Computed values

Within a learned potential, glassy S-Se-Sb-As-Si (16.1 at.% Se, 13 at.% Sb, 11 at.% As and 6 at.% Si, balance S) is found to have a mass density (ρ) of 3.285 g/cm³ and a number density (ρ_N) of 35.486 atoms/nm³. amorphous Fe61B31Zr8 was studied in DFT-r2SCAN (remark: a learned potential made the glass), where its harmonic heat capacity at 500 K equals 0.515 kJ/(kg K) and its harmonic heat capacity at 600 K equals 0.526 kJ/(kg K).